DFT results

AsCr2Mo4S4Se7 (space group Pm), short dopant–dopant distance by PBEsol+DMFT => largest screened d-shell local moment in the paramagnetic phase 1.090 μB, largest instantaneous d-electron local moment 2.278 μB
Ba4Mo2OS7 (space group C2/m) by DFT-HSE06 (remark: doubtful: it includes the strain energy of another functional's geometry) => E_f -1.63 eV atom⁻¹
AgAlCdTe3 (space group Cm), (010) surface, thickness t = 4.4 Å by r²SCAN+D4 => E_surf 0.32 J/m2
AgFNiO4S (space group P-1) by HSEsol => calculated largest E_g near the Fermi energy 4.622 eV, calculated electronic gap between occupied and empty levels 4.622 eV, largest single-site spin moment (m_max) 1.769 μB
AlHf4Ni (space group P4/mcc), (101) surface, thickness t = 8.1 Å by DFT-PBEsol => average DOS within approximately ±0.2 eV of the Fermi level 1.080 states/eV per atom
SnTi2 (space group P6_3/mmc), Au dopant on a Sn site, 1 of 12 replaced by DFT-PBEsol (remark: doubtful) => substitutional energy 0.42 eV
BaF12Rh2 (space group P-1), freestanding sheet, 2-layer slab by DFT (LDA) => net magnetization 0.27 μB per atom
AgAl2Sc2 (space group P4/mbm), neutral Al self-interstitial, cell size N_atoms = 30 by DFT-HSE06 => average DOS within approximately ±0.4 eV of the Fermi level 0.444 states/eV per atom
O2Ti-II (space group Pbcn), Mn dopant on a Ti site, 1 of 8 replaced by mBEEF => total spin moment per cell 3 μB, largest single-site spin moment (m_max) 2.784 μB
AlLaZn (space group C2/m), (100) surface, thickness t = 7.6 Å by r²SCAN+SOC => average DOS within approximately ±0.2 eV of the Fermi level 0.743 states/eV per atom
As2Sr4Te (space group I4_1/amd), Sn dopant on an As site, 1 of 8 replaced by DFT-HSE06 => calculated largest E_g near the Fermi energy 0.534 eV, calculated electronic gap between occupied and empty levels 0.000 eV
Ca8N4P (space group F-43m), (001) surface, thickness t = 10.5 Å by vdW-DF-C09 => valence band maximum below the vacuum level 0.99 eV
1T-PtS2, Ca dopant on a Pt site, 1 of 9 replaced by DFT-HSE06 => calculated largest E_g near the Fermi energy 1.022 eV, calculated electronic gap between occupied and empty levels 0.000 eV [experimental value: undoped PtS2 (P-3m1): band gap 0.95 eV]
Ga4Rh5Ti (space group P4/mmm), (110) surface, thickness t = 4.2 Å by DFT-HSE06 => calculated E_gap 0.00 eV
C2Cr3Si2Ti (space group P3m1), Cl dopant on a C site (next to 3 Cr and 3 Ti), 1 of 8 replaced by OFR2 (remark: doubtful) => total spin moment per cell 5.032 μB
S8Sn2TiZr (space group P2/m), P dopant on a S site (next to 2 Sn and 1 Ti), 1 of 16 replaced by PET-OMAD-S (machine-learned potential) (remark: doubtful: it includes the strain energy of another functional's geometry) => substitutional energy 2.06 eV
ILaO4Sb2 (space group P4/mmm) by DFT-PBEsol => calculated E_gap 0.61 eV
VW3 (space group Fm-3m), (110) surface, thickness t = 6.6 Å by DFT (LDA) => E_surf 3.91 J/m2
ScGaAl (space group P-6m2), Ge substituting for Ga, 1 in 12 by DFT-HSE06 => average DOS within approximately ±0.4 eV of the Fermi level 0.293 states/eV per atom
Bi2Ca2Cd (space group Cmc2_1), (010) surface, thickness t = 17.5 Å by vdW-DF3-opt1 (remark: doubtful: it includes the strain energy of another functional's geometry) => E_surf 0.63 J/m2
In5Ga3P3As5 (space group Pmm2), neutral As vacancy (site 4 of 4), 32-atom cell by DSH => calculated largest E_g near the Fermi energy 0.563 eV, calculated electronic gap between occupied and empty levels 0.000 eV
ScAlGe (space group Cmcm), (010) surface, 4.9 Å film by DFT-r2SCAN => average DOS within approximately ±0.2 eV of the Fermi level 0.299 states/eV per atom
HfRuSc4 (space group P4/mmm) by DFT-r2SCAN => unit-cell parameter a 3.231 Å, c-axis lattice parameter 12.59 Å
hcp Ru (space group P63/mmc), neutral Ru vacancy, 36-atom cell by DFT-r2SCAN => average DOS within approximately ±0.4 eV of the Fermi level 0.825 states/eV per atom
ZrB12 (space group Fm-3m), (001) surface, 11.0 Å film by optB88-vdW => workfunction 5.43 eV
AgO8Te2Y (space group I-4), Nb dopant on a Te site (site 1 of 2), 1 of 8 replaced by DFT-r2SCAN (remark: doubtful) => c-axis lattice parameter 11.37 Å
Br6CaTh (space group Pmma), freestanding sheet, 1 monolayer by HSEsol+SOC (remark: doubtful: a label or description may not fit the structure that was computed) => calculated E_gap 3.13 eV
Na3LiH4Se4 (space group P2) by PET-OMAD-S (machine-learned potential) (remark: doubtful: the cell and its end members may not have kept one structure) => E_mix (ref. LiHSe and NaHSe, both Ama2) 11.21 meV per atom
Cd2S3Te3Zn4 (space group P3m1), Hg dopant on a Cd site (next to 3 S and 1 Te), 1 of 8 replaced by DFT-PBEsol => substitutional energy 0.79 eV
Br5NiRb2 (space group I4mm) by DFT-HSE06 => unit-cell parameter a 7.614 Å, c-axis lattice parameter 9.879 Å, D_calc 3.648 g/cm3, average nearest-neighbor distance ⟨d_NN⟩ 2.705 Å, shortest nearest-neighbor distance 2.381 Å
SV2 (space group P4/nmm), freestanding sheet, 1 monolayer by r²SCAN+D3(BJ) => average nearest-neighbor distance ⟨d_NN⟩ 2.414 Å, thickness between the outermost atoms 6.341 Å, unit-cell parameter a 3.062 Å
Ga2InP2Sb (space group Cm), (010) surface, thickness t = 6.2 Å by DFT-PBEsol => electron affinity (EA) 4.81 eV